Calculated properties

formula; space group; case; functional; remark; result
InGaZnO4 in a low-density amorphous state at 5.24 g/cm³; -; "O atom (bonded to 2 In and 2 Zn; 3.08 Å from the defect) at interstitial H (charge -1; as H on metal; nearest metals In at 1.8 Å, In at 2.9 Å, Zn at 3.3 Å, In at 3.4 Å and Zn at 3.5 Å)"; r2SCAN meta-GGA; "such values missed their lab check; a learned potential made the glass; usually not the lowest form at this charge"; "quadrupole coupling C_Q of ¹⁷O 1.93 MHz; field-gradient asymmetry η 0.61"
GaAs; F-43m; in compression along [110], other stresses relaxed; DFT (PBEsol); -; "true compressive stress (at 0.8% compressive strain) 0.93 GPa; true compressive stress (at 2% compressive strain) 2.37 GPa; true compressive stress (at 4% compressive strain) 4.96 GPa; true compressive stress (at 6% compressive strain) 7.81 GPa; true compressive stress (at 8% compressive strain) 10.9 GPa; true compressive stress (at 10% compressive strain) 14.1 GPa"
gas-phase dissociation Rh(iPr-amd)⁺ → Rh⁺ + iPr-amd; -; iPr-amd: N,N'-diisopropylacetamidinato; ωB97M-V//ωB97X-D3(BJ); "not checked against measurements; an atom's spin-orbit lowering may be too small"; dissociation energy at 0 K 4.13 eV
4H-SiC(0001) with 1 ML of OH (one atop each surface Si); -; reaction O-H* + SiMe3(NMe2) → O-SiMe3* + HNMe2 (SiMe3(NMe2) = (dimethylamino)trimethylsilane), 0.98 nm² cell; r2SCAN+rVV10; on the hexagonally stacked one of this polytype's two terraces; "Bader charge of the reacting Si atom at the transition state 2.99 e; Bader charge of the reacting N atom at the transition state -1.20 e"
gas-phase reaction BHCl2 → BCl2 + H; -; -; PBE0-D3(BJ); not checked against measurements; "bond dissociation enthalpy at 298 K 419.9 kJ/mol; reaction entropy at 298 K and 1 bar 117 J/(mol K)"
bare W(110); -; "surface W atom (bonded to 10 W, and to 2 C and Ru of the adsorbate; 0.1 Å above the adsorbate-free surface's top heavy atom) beside intact adsorbed Ru(EtCp)2, coverage 0.88 per nm²"; r2SCAN ΔSCF on r2SCAN+rVV10 geometries; "its lab check passed, but had no case like this; partly dissociated, with a bond stretched by over 18%"; "core-level W 4f7/2 binding energy (from the Fermi level, calibrated to one measured line) 31.41 eV; core-level W 4f7/2 binding-energy shift (relative to the substrate's own line) 0.02 eV; initial-state part of the W 4f7/2 shift (relative to the substrate's own line) 0.17 eV; final-state (screening) part of the W 4f7/2 shift (relative to the substrate's own line) -0.15 eV"
VC (vanadium carbide); Fm-3m, No. 225; interstitial hydrogen (H_i) diffusion, no tunneling; RPBE + harmonic transition-state theory on rescaled r2SCAN geometries and vibrations; "not checked against measurements; run without spin, though r2SCAN would give the crystal moments; most of the impurity would be trapped at vacancies, so a measured diffusivity would be lower"; "log10 of the diffusivity in m²/s (100 °C) -10.0; log10 of the diffusivity in m²/s (400 °C) -8.4; log10 of the diffusivity in m²/s (800 °C) -7.6; activation energy of diffusion (Arrhenius slope at 400 °C) 0.27 eV; log10 of the diffusion prefactor D0 in m²/s (400 °C) -6.4"
intermediate in the aqueous cleavage of the Si-O bond of SiH-O at a corner of the cage Si4O6, whose other corners bear H (a cluster model of hydrogen silsesquioxane) by acid hydrolysis with H3O⁺; -; "3 further explicit waters, etchant at 1 mol/L, associative path; at this point: adduct"; ωB97M-V/SMD//B3LYP-D4; -; "Si-O Wiberg bond order (bond to the leaving group) 0.52; intrinsic atomic orbital charge on the central Si 1.59 e; intrinsic atomic orbital charge on the leaving O -0.99 e"
second transition state in the aqueous cleavage of the Si-N bond of Si(NH2)F2-NH2 (a cluster model of silicon nitride) by HF with H3O⁺; -; "3 further explicit waters, etchant at 1 mol/L, its parts already together, associative path; at this point: H transfer"; B3LYP-D4/C-PCM; -; "Si-N distance (bond to the leaving group) 1.926 Å; magnitude of the imaginary frequency 899 cm-1"
the aqueous oxidation of the Ge-H bond of Ge(SiH3)2(OH)-H (a cluster model of SiGe) by H2O2; -; 3 further explicit waters, etchant at 1 mol/L, one-step oxidation; ωB97M-V/SMD//B3LYP-D4; this method missed its lab check; "Gibbs energy of the reactant complex relative to the separated reactants (25 °C) 20.4 kJ/mol; Gibbs energy of the product complex relative to the separated reactants (25 °C) -362.6 kJ/mol"
amorphous mixed oxide of indium, gallium and zinc in the atomic proportions 2:2:1; -; "O atom (bonded to 2 In and 2 Ga; 3.05 Å from the defect) at interstitial H (charge -1; as a hydroxyl; nearest metals Zn at 2.3 Å, Ga at 2.4 Å, Ga at 2.4 Å, In at 2.8 Å and In at 2.9 Å)"; r2SCAN meta-GGA; "such values missed their lab check; a learned potential made the glass; it may ionize in a larger cell; metals trap two of the electrons, and in HSE06 such forms are almost never as stable as charge +1"; "quadrupole coupling C_Q of ¹⁷O 2.91 MHz; field-gradient asymmetry η 0.71"
NH3 adsorbed on bare θ-TaN(0001), ending in Ta; -; coverage 1.12 per nm², intact; rev-vdW-DF2; "the same calculation in r2SCAN+rVV10 missed its lab check; the surface is metastable, as it has a lower form"; adsorption energy (negative if bound) -1.23 eV